{"formula": "Cr(CO)6 on the 0.25 ML hcp-O (2×2) precovered Ru(0001) surface", "case": "intact molecule, surface coverage 0.99 nm^-2", "xc": "vdW-DF2", "remark": "at best metastable, as a reacted form is lower in r2SCAN+rVV10", "shortest C-Ru bond length between adsorbate and surface [Å]": 2.31}